DFT results

Q: What does r2SCAN+rVV10 with HSE06 band edges give for GaSe(0001) [P6_3/mmc] on top of trigonal MgAl2C2(0001)?
A: The valence offset (film less substrate) is -1.08 eV and the conduction offset (film less substrate) is -1.81 eV.

Q: What does r2SCAN+rVV10 with HSE06 band edges give for P63/mmc CuAlO2(10-10) on Pm-3m SrTiO3(100)?
A: The valence offset (film less substrate) is 1.42 eV and the conduction offset (film less substrate) is 1.59 eV.

Task: estimate the r2SCAN+rVV10 with HSE06 band edges result for cubic TbNiSb(110) on top of zircon-type HfSiO4(101) (remark: 4f levels left out).
Answer: valence offset (film less substrate) 4.47 eV and conduction offset (film less substrate) -2.37 eV

Q: What does r2SCAN+rVV10 give for tetragonal MgSiAs2(110) on top of tetragonal AgGaSe2(110), lattice match 2 (remark: this method missed its lab check)?
A: The valence offset (film less substrate) is 0.07 eV and the conduction offset (film less substrate) is 0.70 eV.

Task: estimate the r2SCAN+rVV10 with dielectric-dependent hybrid r2SCAN band edges result for tetragonal CdZnTe2(112) [zincblende (110)] on top of tetragonal InGaSb2(100) [zincblende (110)], lattice match 4 (remark: not checked against measurements).
Answer: valence offset (film less substrate) -0.91 eV and conduction offset (film less substrate) 0.84 eV

Task: estimate the r2SCAN+rVV10 result for F-43m GaP(100) on F-43m CuCl(100), fit 2 (remark: not checked against measurements).
Answer: valence offset (film less substrate) -1.02 eV and conduction offset (film less substrate) -0.13 eV

Task: estimate the r2SCAN+rVV10 with HSE06 band edges result for cubic ZrO2(111) on top of cubic LiCl(100).
Answer: valence offset (film less substrate) -0.03 eV and conduction offset (film less substrate) -2.92 eV

Q: What does r2SCAN+rVV10 with HSE06 band edges give for Pnma CaSnO3(010) on I41/a SrWO4(001)?
A: The valence offset (film less substrate) is 1.29 eV and the conduction offset (film less substrate) is -0.45 eV.